First-principles data

CsCl-type RhIn (Pm-3m), +1.5% uniaxial strain along [111] by PBEsol+DMFT => largest persistent d-electron local moment in the paramagnet 0.086 μB, maximum equal-time d-shell moment 1.144 μB, m*/m_band 1.145
PdSiSe (#29) by SCAN => calculated lowest direct bandgap 0.722 eV
BaSrTiRuO6 (F-43m), +4.5% uniaxial strain along [111], other dimensions held by DFT-PBEsol => net spin moment 0.20 μB/atom
Si (P43212) by Tersoff (force field) => VRH shear modulus G 31.00 GPa, modulus of elasticity (Hill average) 77.92 GPa, second-order elastic constant C11 121.8 GPa, second-order elastic constant C12 41.70 GPa, second-order elastic constant C13 31.76 GPa, second-order elastic constant C33 59.86 GPa; vs experiment: Si (Fd-3m): shear modulus = 66.2 GPa; Si (phase not stated): Young's modulus = 160 GPa (polycrystal, microscale structure)
YNi2Ge2 (#129) by DFT-PBEsol => calculated energy band gap 0.00 eV
Ba4Ir2AuZn (P-6m2) by DFT-r2SCAN => E_form -0.33 eV atom⁻¹
BiGaTe3 (#160) by DFT-r2SCAN => E_form 0.03 eV atom⁻¹
TiPt2Se5Te (#156) by rVV10 => calculated energy band gap 0.00 eV
ZrCo6Pb4Si2 (#187) by PET-OMat-S (machine-learned potential) => lowest zone-center optical phonon frequency (negative if imaginary) -69.76 cm⁻¹
BaCa5O6 (C2/m), on the lattice of BaSr5O6 by DFT-r2SCAN (remark: doubtful) => electron band mass 0.62 m0
NbW4Si3C8 (#156) by SCAN => N(E) within ~0.4 eV of EF 0.437 states/eV per atom
SnGeSi (#164) by HISS => N(E) within ~0.2 eV of EF 0.083 states/eV per atom
Xe (#194), under 8 GPa pressure by HSE06+D3 => atomic volume 37.1 A^3/atom
Mo8Ni (#139) by DFT-r2SCAN => lattice constant a 9.290 Å, c lattice constant 3.163 Å, crystallographic density Dx 10.05 g cm⁻³, mean nearest-neighbour distance 2.677 Å
FeSbP (#31) by DFT-PBEsol => Debye temperature from elastic constants 495.8 K
C2MgN2Se2 (#14), under 3 GPa pressure by r2SCAN+D3(BJ) => directional harmonic mean hole mass ⟨1/mh*⟩⁻¹ 0.798 m0